ZrTi3Si8 [Cm] / DFT (r2SCAN) / density of states within about 0.4 eV of the Fermi level 0.253 states/eV per atom
Ti8C5 [R-3m], neutral Ti vacancy (3-fold site), 26-atom cell / DFT (PBE) / density of states within about 0.4 eV of the Fermi level 0.610 states/eV per atom